A monovacancy in c-elemental silicon (charge +1, spin 1/2, about D2d symmetry, nucleus: Si with 4 Si at 2.34 to 2.39 Å, 2.35 Å from the atom with the most spin, mean of 8 alike) was studied in HSE06 hybrid DFT (remark: the ground state is unsure; may not be the lowest state of this charge; not fully relaxed; not the lowest state that a search found; the isotropic part lacks core polarization), where its A$_{iso}$(²⁹Si) equals -7.48 MHz and its axial component b of the ²⁹Si hyperfine tensor (A∥ = a + 2b) equals -2.67 MHz.